Calculated properties

| formula | system | functional | remark | result |
|---|---|---|---|---|
| bare TiO₂-terminated tetragonal SrTiO₃(001) after adsorption of 0.8 HCl per nm² | 1.21 nm² cell | r²SCAN+rVV10 | from a provisional projection | pre-modification mean ICOHP of the back bonds to O that survive, at surface Ti that becomes bonded to 1 added Cl -4.84 eV; mean ICOHP of remaining titanium–oxygen back bonds after the modification at surface Ti attached to 1 added Cl -3.96 eV |
| initially bare rutile GeO2(110), after replacing 5.6 O per nm² by 2 F each | 1.07 nm² cell | r²SCAN+rVV10 | from a provisional projection; sensitive to the slab's thickness | pre-modification mean ICOHP of the back bonds to O that survive, at surface Ge that becomes bonded to 1 added F -6.25 eV; mean ICOHP of remaining germanium–oxygen back bonds after the modification at surface Ge attached to 1 added F -5.32 eV |